Calculated properties

orthorhombic Al$_{12}$WNbTa$_2$ (space group Pmmm), zinc dopant on an aluminum site (ZnAl) (site 1 of 6), sublattice concentration 1/24 | r2SCAN+SOC (remark: doubtful: it includes the strain energy of another functional's geometry) | ΔE$_{sub}$: -0.10 eV
tetragonal VZrF$_6$ (space group I4/mmm), tantalum dopant on a zirconium site (Ta$_\text{Zr}$), sublattice concentration 1/4 | DFT-PBE (remark: doubtful: it includes the strain energy of another functional's geometry) | ΔE$_{sub}$: 3.78 eV
hexagonal Mo$_3$NaSe$_3$ (space group P6$_3$/m), strontium dopant on a sodium site (SrNa), sublattice concentration 1/4 | DFT-PBE | ΔE$_{sub}$: -1.01 eV
ZrSnSe4 (space group P2/m), In substituting for Sn, 1 in 4 | DFT-r2SCAN (remark: doubtful: it includes the strain energy of another functional's geometry) | ΔE$_{sub}$: -0.03 eV
rhombohedral WZrCO (space group R3m), titanium dopant on a zirconium site (TiZr), sublattice concentration 1/7 | DFT-PBEsol | ΔE$_{sub}$: -0.16 eV
rhombohedral Zn$_2$PBr (space group R3m), arsenic dopant on a phosphorus site (AsP), at a (0001) biaxial strain of +1% (ordered structure's axes), site fraction 1/7 | PET-OMat-S (machine-learned potential) | ΔE$_{sub}$: 0.20 eV
zinc silicate phase II, tin dopant on a silicon site (SnSi), sublattice concentration 1/4 | DFT-PBEsol | ΔE$_{sub}$: 4.63 eV
rhombohedral Sn$_2$AlCuO$_6$ (space group R3), gallium dopant on an aluminum site (GaAl), sublattice concentration 1/4 | DFT-PBE | ΔE$_{sub}$: 2.78 eV
Ba3Hf2SnO9 (space group P4/mmm), Sr substituting for Ba (site 2 of 2), 1 in 6 | MACE-MPA-0 (machine-learned potential) | ΔE$_{sub}$: 0.04 eV
Zr2Rh (space group I4/mcm), Au substituting for Rh, 1 in 8 | DFT-PBEsol | ΔE$_{sub}$: 0.34 eV
defect chalcopyrite ZnGa2S4 (space group I-4), Co substituting for Ga (site 2 of 2), 1 in 10 | DFT-PBEsol | ΔE$_{sub}$: 2.36 eV
Cs2Mg2Br3I3 (space group P-6m2), Ag substituting for Mg, 1 in 6 | PET-OMat-S (machine-learned potential) | ΔE$_{sub}$: 3.27 eV
tetragonal ordered In$_{0.5}$Ga$_{0.5}$N (space group I$\bar{4}$2d), cadmium dopant on a gallium site (CdGa), sublattice concentration 1/8 | PET-OMat-S (machine-learned potential) | ΔE$_{sub}$: 3.03 eV
rock-salt HfN (space group Fm-3m), C substituting for N, 1 in 16 | DFT (LDA) (remark: doubtful: it includes the strain energy of another functional's geometry) | ΔE$_{sub}$: 2.25 eV
trigonal germanium carbide (space group P3m1), nitrogen dopant on a carbon site (NC) (site 4 of 5), sublattice concentration 1/20 | rVV10 (remark: doubtful: it includes the strain energy of another functional's geometry) | ΔE$_{sub}$: 0.31 eV
trigonal ordered Ga$_{0.75}$Al$_{0.25}$N (space group P3m1), carbon dopant on a nitrogen site (CN) (site 1 of 4), sublattice concentration 1/16 | PBE+D3(BJ) (remark: doubtful: it includes the strain energy of another functional's geometry) | ΔE$_{sub}$: 3.84 eV
Si7Ge (space group P-43m), P substituting for Ge, 1 in 4 | PET-OMat-S (machine-learned potential) | ΔE$_{sub}$: -0.01 eV
monoclinic Ta$_2$HfC$_3$ (space group C2/m), nitrogen dopant on a carbon site (NC) (site 1 of 2), sublattice concentration 1/15 | MACE-MPA-0 (machine-learned potential) | ΔE$_{sub}$: -1.07 eV
monoclinic ordered Mg$_{0.375}$Zn$_{0.625}$O (space group Cm), silver dopant on a zinc site (AgZn) (site 4 of 4), sublattice concentration 1/10 | PET-OMat-S+D3(BJ) (machine-learned potential) | ΔE$_{sub}$: 3.81 eV
tetragonal CZTSe (space group I$\bar{4}$2m), bromine dopant on a selenium site (BrSe), sublattice concentration 1/16 | DFT-PBE (remark: doubtful: it includes the strain energy of another functional's geometry) | ΔE$_{sub}$: 0.24 eV
TaSiC2 (space group P63mc), Al substituting for Si, 1 in 8 | PET-MAD-S 1.6 (machine-learned potential) | ΔE$_{sub}$: -0.80 eV
molybdenum disulfide, iron dopant on a molybdenum site (FeMo) in a sheet, sublattice concentration 1/12 | DFT-PBEsol | ΔE$_{sub}$: 3.17 eV
orthorhombic Ag$_2$LiNaCl$_4$ (space group Pmm2), cadmium dopant on a lithium site (CdLi), sublattice concentration 1/4 | DFT-PBEsol | ΔE$_{sub}$: 2.97 eV
InGaPAs (space group R3m), Si substituting for P, 1 in 7 | PBEsol+D3(BJ) (remark: doubtful: it includes the strain energy of another functional's geometry) | ΔE$_{sub}$: 1.73 eV
trigonal tin carbide (space group P3m1), antimony dopant on a tin site (SbSn) (site 1 of 5), sublattice concentration 1/15 | revPBE+D3(BJ) (remark: doubtful: it includes the strain energy of another functional's geometry) | ΔE$_{sub}$: 1.72 eV
monoclinic Hf$_6$C$_5$ (space group C2/m), boron dopant on a carbon site (BC) (site 3 of 3), sublattice concentration 1/15 | DFT-r2SCAN | ΔE$_{sub}$: 1.39 eV
triclinic Al$_2$GaInSb$_4$ (space group P1), cadmium dopant on an indium site (CdIn), sublattice concentration 1/4 | DFT-PBEsol | ΔE$_{sub}$: 0.46 eV
tetragonal LaB$_5$C (space group P4mm), phosphorus dopant on a carbon site (PC), sublattice concentration 1/4 | LAK (remark: doubtful: it includes the strain energy of another functional's geometry) | ΔE$_{sub}$: 2.02 eV
trigonal Co$_3$Ti$_3$Ge$_2$Si (space group P3), aluminum dopant on a germanium site (AlGe) (next to 6 Co and 3 Ti), sublattice concentration 1/6 | rSCAN (remark: doubtful: it includes the strain energy of another functional's geometry) | ΔE$_{sub}$: 0.34 eV
monoclinic gallium(III) sulfide, bromine dopant on a sulfur site (BrS) (site 3 of 3), sublattice concentration 1/18 | DFT-PBE | ΔE$_{sub}$: 0.95 eV
B2 AlSc (space group Pm$\bar{3}$m), zirconium dopant on a scandium site (ZrSc), sublattice concentration 1/16 | PET-MAD-S 1.6 (machine-learned potential) | ΔE$_{sub}$: 0.25 eV
MgAg2 (space group Immm), Cu substituting for Mg, 1 in 9 | DFT-r2SCAN (remark: doubtful: it includes the strain energy of another functional's geometry) | ΔE$_{sub}$: 0.88 eV